- Ba2 Bi1 Li2 Sb1 (11-20) [P-6m2, hexagonal], slab thickness = 12.3 Å: HSE06 IP 3.54 eV
- Cd5S2SeTe2 [Cm], neutral S vacancy (site 1 of 2), 30-atom cell, from the pure elements: HSE06 formation energy E_f 3.00 eV